1. stack of MoSe2, MoSe2 and WSe2 (bottom to top) in AbA BaB CbC stacking, sites lettered from the bottom, anions in capitals, strained to a common lattice: HSE06 on r²SCAN+rVV10 geometries (remark: not checked against measurements) projected weight of the lowest-energy conduction band state on layer 2 from the bottom 52 %, projected weight of the lowest-energy conduction band state on layer 3 from the bottom 8 %